DFT results

short-circuited Zr(0001)/wurtzite Al₀.₇₅Y₀.₂₅N(0001)/Zr(0001) capacitor, 8 cation planes thick, ordered alloy with zigzag chains of the rarer cation, hcp Zr strained to fit the film, single domain, at the interface that the polarization points toward by r2SCAN+rVV10 (remark: not checked against measurements; an interface reacted) => 2D density of Y(film)···Zr(electrode) close contacts 10.7 per nm², shortest contact distance between film Y and electrode Zr atoms 3.25 Å, mean contact distance between the film's yttrium and the electrode's zirconium atoms 3.60 Å